- ZrCo₂In [Fm3̄m, No. 225]: r²SCAN elastic Debye temperature 404.4 K
- C₄H₈N₁₀O₈ [P1̄, No. 2], ε_biax = -0.8% in the (010) plane: r2SCAN+D3(BJ) (remark: doubtful) hole mass (harmonic mean over directions) 6.016 m_e
- IrCoGe₂Si₂ [R3̄m, No. 166]: optB88-vdW density of states within about 0.2 eV of the Fermi level 0.374 states/eV per atom
- MgBi₂O₄ [C2/m, No. 12]: HSE06 calculated band gap 2.8 eV
- LuCuO₃ [Pbcm, No. 57]: LAK (remark: doubtful: it includes the strain energy of another functional's geometry) energy of formation -2.4 eV/atom
- Ti₁₂HfIn₃ [Imm2, No. 44], at 6 gigapascals: r²SCAN lattice constant a 5.859 Å, lattice constant b 9.410 Å, lattice constant c 10.07 Å, density 6.563 g/cm³, mean distance to the nearest neighbour 2.872 Å, shortest distance from Hf to its first shell of neighbours 2.892 Å
- Al₅PAs₂Sb₂ [I4̄m2, No. 119]: HSEsol mean electron mass 0.22 m_e
- Cs2PtC6N6 [P-31m]: r²SCAN bulk modulus 12 GPa
- SnGe₁₂Si [R3m, No. 160]: PET-OMAD-S (machine-learned potential) volume 23 Å³/atom
- Al7PSb6 [I-4m2]: PBEsol hole mass (harmonic mean over directions) 0.190 m_e
- MgGa₂Te₄ [Aem2, No. 39]: HSE12 onset of strong absorption (10 per μm) 2.725 eV, reflectance at 589 nm 26.31 %, refractive index at 589 nm 3.106, extinction coefficient at 589 nm 0.020, refractive index at 193 nm 1.913, extinction coefficient at 193 nm 2.306
- Pd4AuAgSn4 [Pm]: r²SCAN energy of formation -0.4 eV/atom